DFT results

r2SCAN+SOC run on RuRh3 (P63/mmc), (0001) surface, 4.3 Å film (remark: doubtful) finished: electronic density of states near the Fermi level (within about 0.2 eV) = 1.854 states/eV per atom